Calculations on the point defect As(Ta) in ferroelectric LiO3Ta (1 in every 8 substituted) with r2SCAN (remark: doubtful: two programs disagree under PBEsol) yield an energy of substitution of 6.97 eV.

Calculations on the point defect Al(Mo) in a sheet of molybdenum telluride (MoTe2) (1 in every 12 substituted) with r2SCAN yield an energy of substitution of 2.07 eV.

With PET-OMat-S (machine-learned potential), we obtain for the point defect As(S) (site 1 of 3) in wurtzstannite Cu2GeS4Zn (1 in every 16 substituted) an energy of substitution of 1.32 eV.

With PET-OMat-S (machine-learned potential), we obtain for the point defect Mg(Sn) in chalcopyrite CdP2Sn in I-42d, #122 (1 in every 8 substituted) an energy of substitution of 0.48 eV.

With PBEsol, we obtain for N substituting for O (6-fold site) in Sr6NbO8 in I4/mmm (1 in 16) an energy of substitution of 3.23 eV.

With rVV10, we obtain for the point defect C(P) in Ge2P2Sr in R-3m, #166 (1 in every 14 substituted) an energy of substitution of 2.58 eV.

With r2SCAN, we obtain for Au substituting for Lu in LuVO4 in C2/c (1 in 4) an energy of substitution of 12.10 eV.

Calculations on the point defect Br(S) (next to 2 Ac and 1 Y) in cesium actinium yttrium sulfide (Cs2AcYS4) in P2/m, #10 (1 in every 16 substituted) with HSE06 (remark: doubtful: it includes the strain energy of another functional's geometry) yield an energy of substitution of 1.07 eV.

Calculations on the point defect N(S) (site 7 of 7) in magnesium zinc sulfide (MgZn6S7) in R3m, #160 (1 in every 21 substituted) with r2SCAN yield an energy of substitution of 3.30 eV.

Calculations on the point defect As(P) in titanium nickel phosphide (TiNi4P2) in P42/mnm, #136 (1 in every 8 substituted) with PET-OMat-S (machine-learned potential) yield an energy of substitution of 1.07 eV.

Calculations on the point defect Bi(Sb) in AlAs5Ga5Sb in Cm, #8 (1 in every 4 substituted) with MACE-MPA-0 (machine-learned potential) yield an energy of substitution of 0.65 eV.

Calculations on the point defect Au(B) (6-fold site) in magnesium boride (MgB4) in Pnma, #62 (1 in every 32 substituted) with r2SCAN yield an energy of substitution of 4.09 eV.